Calculated properties

At the HSE06 level, PdAu6In2 (010) (space group C2/m, monoclinic) (6.2 Å film) shows a computed E_gap of 0.00 eV. According to r²SCAN, a slab model of the (11-20) surface of TaMo2C (about 8 Å thick (on the ordered crystal's own axes), with W for the outermost Mo) has a computed E_gap of 0.00 eV. According to HSE12s, the (111) surface of Na2PdH6 (space group Fm-3m) (12.5 Å film) has a computed E_gap of 4.16 eV. According to HSE06, Sc5Pt4Sn (space group P4/mmm) has a computed E_gap of 0.00 eV.